Simulation summary

| Compound | Symmetry | Theory | Result |
|---|---|---|---|
| hexagonal TbHg₂ | P6/mmm | Meep, on r2SCAN+D4 | wire-grid extinction ratio at 365 nm 30.5 dB; wire-grid transmittance at 365 nm 66 % |
| LiTi4N5 | I4/m | DFT (r2SCAN) | shear modulus 201 GPa; Young's modulus 480 GPa |